Calculations on interstitial Sr in Sr2ZrO4 in Pbam with r2SCAN with HSE06 band edges (remark: further charges may be stable) yield a (+2/+1) thermodynamic transition level above the valence band edge of 4.09 eV and a (+2/+1) thermodynamic transition level below the conduction band edge of 1.02 eV. With HSE06 hybrid DFT, we obtain for the Cl(O) defect in orthorhombic LaTa3O9 in Pnma (Wyckoff 4c, x = 0.44, y = 0.25, z = 0.52) a (+1/−1) thermodynamic transition level above the valence band edge of 3.86 eV and a (+1/−1) thermodynamic transition level below the conduction band edge of 0.44 eV. Calculations on the Vac(S) defect in tetragonal Ag2HgGeS4 in I-42m with r2SCAN with HSE06 band edges yield a (+2/0) thermodynamic transition level above the valence band edge of 0.59 eV and a (+2/0) thermodynamic transition level below the conduction band edge of 0.64 eV. With DD-RSH-CAM, we obtain for the N(Te) defect in monoclinic Cu2InGaTe2Se2 in C2 a (0/−1) thermodynamic transition level above the valence band edge of 0.03 eV and a (0/−1) thermodynamic transition level below the conduction band edge of 1.26 eV.